Calculated properties

| crystal | system | functional | remark | ideal coercive field from the steepest point of the switching energy profile, forward [MV/cm] | Ec,int from the path's maximum slope, backward direction [MV/cm] |
|---|---|---|---|---|---|
| Pca2₁ Hf0.5Zr0.5O2 with 6.25% Y on cation sites, compensated by vacancies on 1.56% of O sites | (111) film at +3% biaxial strain, one quasi-random Hf15Zr15Y2O63 cell, uniform polarization reversal with oxygen crossing the cation planes, through Pbcm | r2SCAN+rVV10 | this method missed its lab check; real films switch at far lower fields | 18.6 | 17.5 |
| polar orthorhombic (Pca21) ZrO2 with Sr on 3.12% of the cation sites and compensating vacancies on 1.56% of the O sites | (111) film at +2% biaxial strain, one quasi-random Zr31SrO63 cell, uniform polarization reversal with oxygen crossing the cation planes, through Pbcm | PBEsol | the same calculation in r2SCAN+rVV10 missed its lab check; real films switch at far lower fields | 16.3 | 14.6 |
| polar orthorhombic (Pca21) Hf0.5Zr0.5O2 with Gd on 6.25% of the cation sites and compensating vacancies on 1.56% of the O sites | (001) film at 0% biaxial strain, one quasi-random Hf15Zr15Gd2O63 cell, uniform polarization reversal through the tetragonal structure | r2SCAN | the same calculation in r2SCAN+rVV10 missed its lab check; real films switch at far lower fields | 10.7 | 8.2 |
| wurtzite GaN alloyed with Sc at 33.3% of the cation sites | (0001) film at 0% biaxial strain, one quasi-random Ga32Sc16N48 cell, uniform polarization reversal through the layered hexagonal structure | r2SCAN | the same calculation in r2SCAN+rVV10 missed its lab check; real films switch at far lower fields | 26.0 | 26.0 |
| wurtzite Al0.75Sc0.25N alloyed with Y at 2.08% of the cation sites | stress-free, one quasi-random Al35Sc12YN48 cell, uniform polarization reversal through the layered hexagonal structure | r2SCAN | the same calculation in r2SCAN+rVV10 missed its lab check; real films switch at far lower fields | 18.6 | 17.8 |
| wurtzite AlN alloyed with La at 16.7% of the cation sites | (0001) film at +2% biaxial strain, one quasi-random Al40La8N48 cell, uniform polarization reversal through the layered hexagonal structure | PBEsol | the same calculation in r2SCAN+rVV10 missed its lab check; real films switch at far lower fields | 26.8 | 25.4 |
| Pca2_1 Hf0.5Zr0.5O2:(La,Ti) with 6.25% La and 3.12% Ti on the cation sublattice and 1.56% charge-compensating V_O on the O sublattice | stress-free, one quasi-random Zr15Hf14La2TiO63 cell, uniform polarization reversal with oxygen crossing the cation planes, through Pbcm | LDA | the same calculation in r2SCAN+rVV10 missed its lab check; real films switch at far lower fields | 15.3 | 15.9 |
| wurtzite ZnO alloyed with Ca at 25% of the cation sites | stress-free, one quasi-random Zn36Ca12O48 cell, uniform polarization reversal through the layered hexagonal structure | LDA | the same calculation in r2SCAN+rVV10 missed its lab check; real films switch at far lower fields | 13.0 | 11.4 |
| polar orthorhombic HfO2 (space group Pca2_1) with 6.25% of the cations replaced by Y and 3.12% of the anions replaced by F | stress-free, one quasi-random Hf30Y2O62F2 cell, uniform polarization reversal through the tetragonal structure | LDA | the same calculation in r2SCAN+rVV10 missed its lab check; the tetragonal structure is distorted; real films switch at far lower fields | 16.6 | 16.2 |
| polar orthorhombic (Pca21) ZrO2 with Lu on 12.5% of the cation sites and Ta on 12.5% of the cation sites | stress-free, one quasi-random Zr24Lu4Ta4O64 cell, uniform polarization reversal with the polar and spacer layers swapping roles | r2SCAN | the same calculation in r2SCAN+rVV10 missed its lab check; another path to the same state is lower; real films switch at far lower fields | 9.8 | 10.5 |
| wurtzite Al0.67Sc0.33N with Be on 2.08% of the cation sites and O on 2.08% of the anion sites | stress-free, one quasi-random Al31Sc16BeN47O cell, uniform polarization reversal through the layered hexagonal structure | PBEsol | the same calculation in r2SCAN+rVV10 missed its lab check; real films switch at far lower fields | 8.7 | 9.5 |
| polar orthorhombic (Pca21) Hf0.5Zr0.5O2 with Y on 3.12% of the cation sites and Ta on 3.12% of the cation sites | stress-free, one quasi-random Hf15Zr15YTaO64 cell, uniform polarization reversal with oxygen crossing the cation planes, through Pbcm | PBEsol | the same calculation in r2SCAN+rVV10 missed its lab check; real films switch at far lower fields | 16.7 | 17.1 |
| Pca2₁ HfO2 with 3.12% Ca on cation sites, compensated by vacancies on 1.56% of O sites | (001) film at +1% biaxial strain, one quasi-random Hf31CaO63 cell, uniform polarization reversal with oxygen crossing the cation planes, through Pbcm | r2SCAN+rVV10 | this method missed its lab check; real films switch at far lower fields | 18.1 | 18.0 |
| O-deficient orthorhombic Pca2_1 Hf0.5Zr0.5O2 with uncompensated vacancies on 1.56% of the O sites | stress-free, one quasi-random Hf16Zr16O63 cell, uniform polarization reversal through the tetragonal structure | LDA | the same calculation in r2SCAN+rVV10 missed its lab check; real films switch at far lower fields | 14.6 | 14.4 |
| hexagonal wurtzite GaN having Be on 6.25% of its cation sites and compensating vacancies on 2.08% of its N sites | stress-free, one quasi-random Ga45Be3N47 cell, uniform polarization reversal through the layered hexagonal structure | PBEsol | the same calculation in r2SCAN+rVV10 missed its lab check; real films switch at far lower fields | 39.7 | 38.8 |
| Pca2₁ Hf0.5Zr0.5O2 with 3.12% Ca on cation sites, compensated by vacancies on 1.56% of O sites | (001) film at -3% biaxial strain, one quasi-random Zr16Hf15CaO63 cell, uniform polarization reversal through the tetragonal structure | r2SCAN | the same calculation in r2SCAN+rVV10 missed its lab check; real films switch at far lower fields | 11.0 | 8.6 |
| Mg/Si co-substituted wurtzite AlN with cation-site fractions of 4.17% Mg and 4.17% Si | stress-free, one quasi-random Al44Mg2Si2N48 cell, uniform polarization reversal through the layered hexagonal structure | r2SCAN+rVV10 | this method missed its lab check; real films switch at far lower fields | 32.4 | 32.5 |
| wurtzite AlN with Be on 8.33% of the cation sites and O on 8.33% of the anion sites | stress-free, one quasi-random Al44Be4N44O4 cell, uniform polarization reversal through the layered hexagonal structure | LDA | the same calculation in r2SCAN+rVV10 missed its lab check; real films switch at far lower fields | 26.7 | 26.1 |
| polar orthorhombic (Pca21) HfO2 with Mg on 6.25% of the cation sites and compensating vacancies on 3.12% of the O sites | stress-free, one quasi-random Hf30Mg2O62 cell, uniform polarization reversal through the tetragonal structure | PBEsol | the same calculation in r2SCAN+rVV10 missed its lab check; the tetragonal structure is distorted; real films switch at far lower fields | 13.8 | 12.0 |
| wurtzite AlN with Gd on 16.7% of the cation sites | (0001) film at 0% biaxial strain, one quasi-random Al40Gd8N48 cell, uniform polarization reversal through the layered hexagonal structure | r2SCAN | the same calculation in r2SCAN+rVV10 missed its lab check; real films switch at far lower fields | 36.4 | 35.7 |
| HfO2 in the polar orthorhombic Pca2₁ phase with Al on 12.5% of the cation sublattice, layered by filling adjacent cation planes ⊥ b in turn, and charge-compensating vacancies on 3.12% of O sites | stress-free, Hf28Al4O62 cell, uniform polarization reversal through the tetragonal structure | r2SCAN | the same calculation in r2SCAN+rVV10 missed its lab check; the tetragonal structure is distorted; real films switch at far lower fields | 31.4 | 14.2 |
| Pca2₁ ZrO2 with 6.25% Gd on cation sites, compensated by vacancies on 1.56% of O sites | (001) film at -2% biaxial strain, one quasi-random Zr30Gd2O63 cell, uniform polarization reversal with the polar and spacer layers swapping roles | PBEsol | the same calculation in r2SCAN+rVV10 missed its lab check; real films switch at far lower fields | 7.4 | 5.0 |
| Pca2_1 Hf0.5Zr0.5O2:(Gd,Sc) with 3.12% Gd and 3.12% Sc on the cation sublattice and 1.56% charge-compensating V_O on the O sublattice | stress-free, one quasi-random Hf15Zr15GdScO63 cell, uniform polarization reversal with oxygen crossing the cation planes, through Pbcm | LDA | the same calculation in r2SCAN+rVV10 missed its lab check; real films switch at far lower fields | 16.5 | 17.7 |
| Pca2₁ ZrO2 with Ga on 3.12% and Nb on 3.12% of the cation sites | stress-free, one quasi-random Zr30GaNbO64 cell, uniform polarization reversal with the polar and spacer layers swapping roles | PBEsol | the same calculation in r2SCAN+rVV10 missed its lab check; another path to the same state is lower; real films switch at far lower fields | 13.3 | 13.1 |
| Pca2₁ Hf0.5Zr0.5O2 with 3.12% Mg on cation sites, compensated by vacancies on 1.56% of O sites | (111) film at 0% biaxial strain, one quasi-random Zr16Hf15MgO63 cell, uniform polarization reversal with oxygen crossing the cation planes, through Pbcm | PBEsol | the same calculation in r2SCAN+rVV10 missed its lab check; real films switch at far lower fields | 16.5 | 16.0 |
| wurtzite ZnO alloyed with Mg at 75% of the cation sites | stress-free, one quasi-random Mg36Zn12O48 cell, uniform polarization reversal through the layered hexagonal structure | LDA | the same calculation in r2SCAN+rVV10 missed its lab check; real films switch at far lower fields | 13.3 | 13.4 |
| polar orthorhombic (Pca21) HfO2 with Sn on 25% of the cation sites | stress-free, one quasi-random Hf24Sn8O64 cell, uniform polarization reversal with oxygen crossing the cation planes, through Pbcm | r2SCAN+rVV10 | this method missed its lab check; real films switch at far lower fields | 16.5 | 16.5 |
| wurtzite Al0.67Sc0.33N alloyed with Lu at 16.7% of the cation sites | stress-free, one quasi-random Al24Sc16Lu8N48 cell, uniform polarization reversal through the layered hexagonal structure | r2SCAN | the same calculation in r2SCAN+rVV10 missed its lab check; real films switch at far lower fields | 10.1 | 10.3 |
| wurtzite AlN alloyed with Ga at 33.3% of the cation sites | stress-free, one quasi-random Al32Ga16N48 cell, uniform polarization reversal through the layered hexagonal structure | r2SCAN | the same calculation in r2SCAN+rVV10 missed its lab check; real films switch at far lower fields | 40.5 | 40.5 |
| Pca2₁ HfO2 with 3.12% Mg on cation sites, compensated by vacancies on 1.56% of O sites | (001) film at -3% biaxial strain, one quasi-random Hf31MgO63 cell, uniform polarization reversal through the tetragonal structure | r2SCAN | the same calculation in r2SCAN+rVV10 missed its lab check; real films switch at far lower fields | 17.6 | 15.5 |
| wurtzite AlN with Mg on 12.5% of the cation sites and Mo on 4.17% of the cation sites | stress-free, one quasi-random Al40Mg6Mo2N48 cell, uniform polarization reversal through the layered hexagonal structure | LDA | the same calculation in r2SCAN+rVV10 missed its lab check; real films switch at far lower fields | 16.5 | 17.1 |
| Pca2₁ Hf0.5Zr0.5O2 with 12.5% In on cation sites, compensated by vacancies on 3.12% of O sites | stress-free, one quasi-random Hf14Zr14In4O62 cell, uniform polarization reversal with the polar and spacer layers swapping roles | r2SCAN | the same calculation in r2SCAN+rVV10 missed its lab check; real films switch at far lower fields | 6.7 | 4.5 |